DFT-PBEsol predicts that Ge2PdTa (P4/nmm, #129) (on the lattice of TaCuGe2) has a phonon-limited resistivity at 300 K of 42.7 μΩ cm.
DFT-PBEsol gives Hf2RuW (P4/mmm, #123) a phonon-limited resistivity at 300 K of 9.6 μΩ cm.
DFT-PBEsol gives SrCaLa2Pt (P4/mmm) a phonon-limited resistivity at 300 K of 80.9 μΩ cm.
DFT (r2SCAN) gives MgMoPt6 (P4/mmm) a phonon-limited resistivity at 300 K of 30.4 μΩ cm.